* adsorbate-free Si(100) with dimers buckled in a p(2×2) pattern relative to a-Al2O3 (OH coverage 7.2 nm⁻²), initial uptake of SiHCl3 with no inhibitor, precursor gas at 10 Pa: transition-state theory on r²SCAN+rVV10 (no better than guessing on published processes) (remark: this method missed its lab check on sticking probabilities; first steps on ideal surfaces, not a film's selectivity; one patch of a glass that a learned potential made; the slab has a lower form; this approach missed its lab check on selectivity) log₁₀ of the uptake rate on bare Si relative to that on Al2O3 (T = 400 °C) -2.8, log₁₀ of the uptake rate on bare Si relative to that on Al2O3 (T = 500 °C) -2.8, log₁₀ of the uptake rate on bare Si relative to that on Al2O3 (T = 600 °C) -2.9